First-principles data

We ran GGA-PBEsol on nickel-site gallium (GaNi) in Al3NiPt (P3m1) (1 in 6) and found that its density of states within about 0.4 eV of the Fermi level is 0.218 states/eV per atom.